Calculated properties

When a P-on-N substitution paired with an As-on-N substitution (P_N–As_N) in hexagonal GaN (charge +1, spin 1/2, about C1 symmetry, nucleus: Ga with 3 N at 1.92 Å and 1 As at 2.35 Å, 2.35 Å from the atom with the most spin) is calculated with r2SCAN on HSE06 geometries (remark: the isotropic part lacks core polarization; in a test radical the isotropic part was over 25% off the all-electron value), the gallium-69 contact hyperfine constant is 61.6 MHz and the anisotropic part (A∥ − a_iso)/2 of the ⁶⁹Ga hyperfine interaction is 26.7 MHz.
When a Mg-on-Ga substitution paired with a Mg-on-Ga substitution (Mg_Ga–Mg_Ga) in β-Ga2O3 (charge +1, spin 3/2, on the Ga site with 6 O at a mean 2.00 Å and the Ga site with 6 O at a mean 2.00 Å, about C1 symmetry, nucleus: Ga with 4 O at 1.80 to 1.91 Å, 1.91 Å from the atom with the most spin) is calculated with DD-PBE0 on HSE06 geometries (remark: the isotropic part lacks core polarization), the gallium-69 contact hyperfine constant is -26.5 MHz and the anisotropic part (A∥ − a_iso)/2 of the ⁶⁹Ga hyperfine interaction is 0.74 MHz.
We ran PBEsol on HSE06 geometries on an O-on-As substitution paired with a N-on-As substitution (O_As–N_As) in zinc-blende GaAs [F-43m] (charge 0, spin 1/2, about Cs symmetry, nucleus: Ga with 4 As at 2.45 to 2.46 Å, 4.06 Å from the atom with the most spin, mean of 2 alike) (remark: this charge is never the stable one; the isotropic part lacks core polarization) and found that its gallium-69 contact hyperfine constant is 81.7 MHz and its anisotropic part (A∥ − a_iso)/2 of the ⁶⁹Ga hyperfine interaction is 4.70 MHz.